First-principles data

1. La3Pd3In2Sn [Amm2]: DFT-r2SCAN plasma frequency 3.07 eV, v_F,rms 3.67 ×10⁵ m/s, product of resistivity and mean free path 21.1 ×10⁻¹⁶ Ω m², minimum plasma energy ħω_p 2.62 eV, ħω_p (max) 3.73 eV, ρλ along the most favorable axis 14.4 ×10⁻¹⁶ Ω m²
2. C₃₀H₃₈N₆O₄ [P-1, #2]: r2SCAN+rVV10 electron DOS mass m_de 11 m_e, effective density of states for electrons at T = 300 K 9.5e+20 per cm³, gap to the next-higher conduction band 0.00 eV, hole eff. mass 22 m_e, hole density-of-states effective mass 8.8 m_e, effective density of states for holes at T = 300 K 6.5e+20 per cm³
3. Fr₂OsO₂F₄ [C2/m, #12]: DFT-r2SCAN electric field gradient V_zz at F 16.1 ×10²¹ V/m², asymmetry parameter of the electric field gradient at F 0.19
4. C₈H₈Cl₂CoN₂S₂ [C2/c, #15]: r2SCAN+rVV10 conduction-band effective mass 3.50 m_e